DFT-LDA predicts that AgPdN₂ (space group R3̄m) (remark: doubtful: it includes the strain energy of another functional's geometry) has a formation energy from the elements of 0.73 eV per atom.
hybrid DFT (HSE06) predicts that KPH₂ (space group Imm2) (remark: without LO-TO splitting) has a highest-frequency Γ mode without LO–TO splitting of 2354 cm-1.
DFT (PBEsol) gives Pb₆SSe₅ (space group C2/m) ((100) in-plane biaxial strain of +1%) a strain energy of 1.278 meV per atom and an average in-plane stress (tensile positive) of 0.727 GPa.
r2SCAN+rVV10 predicts that Mo₂WSTe₃Se₂ (space group Cm) ((001) in-plane biaxial strain of +1.5%) has a lowest q = 0 optical phonon frequency ν_opt (minus sign if imaginary) of 78.93 cm-1.
PET-OMAD-S (machine-learned potential) gives NbTiVSi6 (space group Fmm2) a volume of 13.7 Å³ per atom.
MACE-MPA-0 (machine-learned potential) predicts that Ga₃InAsSb₃ (space group Cm) has a formation energy from the elements of 0.01 eV per atom.
PET-OMAD-S (machine-learned potential) gives CdLi₄N₂ (space group R3̄m) a G_H of 45.31 GPa, an E_VRH of 110.8 GPa, a C11 of 125.0 GPa, a C12 of 25.35 GPa, a C13 of 25.31 GPa and a C33 of 215.2 GPa.
DFT (r2SCAN) gives VTiSi₂ (space group Pmn2₁) an electronic density of states near the Fermi level (within about 0.2 eV) of 0.598 states/eV per atom.